DFT results

Calculations on Rh2Pt (R32) with MACE-MPA-0 (machine-learned potential) yield a heat of formation of 0.05 eV atom⁻¹.